Simulation summary

* Tl-substituted 4H-SiC (P63mc, dopant concentration 7.6×10²⁰ cm⁻³, 1.56% of C positions), ordered array of neutral impurities on hexagonal (h) sites, 4 nearest-neighbor Si, pure host's r2SCAN lattice, local symmetry 3m, spin-orbit coupling neglected: LAK on r2SCAN geometries (remark: not checked against measurements; another form is close in energy, and other methods may prefer it) computed mean energy of the majority-spin impurity band in the gap (above the valence band edge) 1.42 eV, computed bottom of the majority-spin impurity band in the gap (above the valence band edge) 1.20 eV, computed top of the majority-spin impurity band in the gap (above the valence band edge) 1.70 eV, filling of the majority-spin impurity band in the gap 100 %, share on Tl of the majority-spin impurity band in the gap 31 %, share on Tl's neighbors of the majority-spin impurity band in the gap 25 %
* AlAs (F-43m) with Ge on 1.56% of the As sites (3.4×10²⁰ cm⁻³), periodic array of neutral dopants, at the undoped r2SCAN lattice, no spin-orbit coupling: TASK on r2SCAN geometries (remark: not checked against measurements; its carriers are neither clearly free nor bound; the valence band edge is ill-defined) computed mean energy of the majority-spin impurity band in the gap (above the valence band edge) 0.08 eV, computed bottom of the majority-spin impurity band in the gap (above the valence band edge) 0.04 eV, computed top of the majority-spin impurity band in the gap (above the valence band edge) 0.15 eV, filling of the majority-spin impurity band in the gap 84 %, share on Ge of the majority-spin impurity band in the gap 18 %, share on Ge's neighbors of the majority-spin impurity band in the gap 9 %
* AlSb (F-43m) with C replacing 1.56% of the Al atoms (2.7×10²⁰ cm⁻³), periodically repeated neutral impurity, at the pure host's r2SCAN+rVV10 lattice constants, SOC not included: LAK on r2SCAN geometries (remark: not checked against measurements) computed mean energy of the majority-spin impurity band in the gap (above the valence band edge) 0.61 eV, computed bottom of the majority-spin impurity band in the gap (above the valence band edge) 0.30 eV, computed top of the majority-spin impurity band in the gap (above the valence band edge) 0.69 eV, filling of the majority-spin impurity band in the gap 95 %, share on C of the majority-spin impurity band in the gap 16 %, share on C's neighbors of the majority-spin impurity band in the gap 49 %
* ZnTe (F-43m) with Ga on 6.25% of the Zn sites (1.1×10²¹ cm⁻³), periodic array of neutral dopants, at the undoped r2SCAN+rVV10 lattice, no spin-orbit coupling: TASK on r2SCAN geometries (remark: not checked against measurements) computed mean energy of the majority-spin impurity band in the gap (above the valence band edge) 1.83 eV, computed bottom of the majority-spin impurity band in the gap (above the valence band edge) 1.52 eV, computed top of the majority-spin impurity band in the gap (above the valence band edge) 1.90 eV, filling of the majority-spin impurity band in the gap 100 %, share on Ga of the majority-spin impurity band in the gap 31 %, share on Ga's neighbors of the majority-spin impurity band in the gap 51 %